amorphous In-Zn oxide (In:Zn = 1:1), O atom (bonded to 3 In and 1 Zn; 2.87 Å from the defect) at an O vacancy with one H 4.1 Å away (charge -1; as H on metal; the missing O was bonded to 2 In and 2 Zn; the metals nearest to the vacant site are Zn at 1.6 Å, In at 1.8 Å, In at 2.5 Å, In at 3.1 Å and Zn at 3.3 Å)
functional: r²SCAN
remark: such values missed their lab check; a learned potential made the glass; metals trap two of the electrons, and in HSE06 such forms are almost never as stable as charge +1
quadrupole coupling C_Q of ¹⁷O: -1.80 MHz
field-gradient asymmetry η: 0.45

Co/Si-terminated CoSi(100) with one Si atom 4.4 Å below the surface replaced by Ir
functional: rev-vdW-DF2
height of Ir above the clean surface's top atoms: -4.32 Å
displacement of Ir from the lattice site: 0.13 Å
distance from Ir to the nearest Co: 2.52 Å
distance from Ir to the nearest Si: 2.57 Å
Bader charge of Ir: -0.77 e
largest displacement of a host atom: 0.34 Å

F_S in freestanding 1L WS2 (2H phase, biaxial strain ε = −2%)
functional: r2SCAN+rVV10
remark: not checked against measurements
formation energy when neutral (from F2 gas and α-S): -0.38 eV

adsorbed HCOOH on Ir(211) (cyclopentadienyl precoverage 1.6 nm⁻²), in-plane cell area 1.82 nm²
functional: optB88-vdW//rev-vdW-DF2
remark: the same calculation in rev-vdW-DF2 missed its lab check on clean surfaces; the clean surface's cell may differ in width
change in adsorption energy from the clean surface (positive if weaker): 0.04 eV

Ga1 In1 O4 Zn1 in P2/m, monoclinic, defect pair of Zn on the Ga site and a Mg-for-Zn substitution (Zn_{Ga}–Mg_{Zn}), cation-ordered structure, total magnetic moment 1 μB for q = 0 and 0 μB for q = -1
functional: DD-r2SCAN
remark: the carrier changes its orbital on the way; from an extrapolated curve; such barriers missed their lab check, and real ones can be far lower
classical capture barrier from the configuration-coordinate curves (hole capture at charge -1): 0.02 eV

Si–F bond cleavage in Si(OH)3-F by H2O in aqueous solution, associative pathway in pure water, 6 extra explicit H2O
functional: PBE0-D3(BJ)/SMD//B3LYP-D4
remark: this method missed its lab check
Gibbs energy barrier at 25 °C (largest rise from the reactants or any minimum reached first): 65.0 kJ/mol
log10 of the Eyring rate per bond in s⁻¹ (25 °C, in pure water): 1.4

pristine Al(111), C atom (in C11H10Co2O5; bonded to H, C and 2 Co) of the adsorbed product of the step CCTBA → CO* + C11H10Co2O5* (CCTBA dissociates at its Co-C bond), adsorption density 0.91 nm⁻²
functional: r2SCAN ΔSCF on r2SCAN+rVV10 geometries
remark: its lab check passed, but had no case like this; the product may have lower forms; a charge-transfer final state, so the main line may lie higher
core-level C 1s binding energy (from the Fermi level, calibrated to one measured line): 284.23 eV

free-standing rutile (P42/mnm) TiO2(110) slab with 6 cation layers, 2×1 cell, bare, 1 La on Ti sites and 1 F on O sites per 38 Å² cell, dopants in the middle layers
functional: r2SCAN+rVV10
remark: not checked against measurements
solution energy (taking up hexagonal La2O3 and HF and giving off rutile TiO2 and H2O): 1.308 eV per La
magnitude of the change on doping in the vacuum-level step: 1.56 eV